Calculated properties

## the aqueous conversion of [Ti(NH2O)(OH)3(H2O)] (roughly octahedral, singlet, ligand bound by 1 O on N and 1 amine N) to [Ti(NH2O)(OH)3(H2O)2] (pentagonal bipyramidal, singlet, ligand bound by 1 O on N and 1 amine N), balanced by liquid water; ligand, in any protonation state: hydroxylamine
r2SCAN-D4/SMD//B3LYP-D4 with no outer waters results
remark: not checked against measurements
standard Gibbs energy change at 25 °C: 15.0 kJ/mol

## aqueous conversion of [Co(OH)4(H2O)2]⁻ (octahedral, singlet) to [Co(OH)4]⁻ (tetrahedral, quintet), balanced by liquid water
r2SCAN-D4/SMD//B3LYP-D4 with no outer waters results
remark: not checked against measurements
standard Gibbs energy change at 25 °C: -48.4 kJ/mol